DFT results

With r2SCAN+U, we obtain for Li7Mn9Rh7O32 (P1, no. 1) a G of 64 GPa and an E of 166 GPa.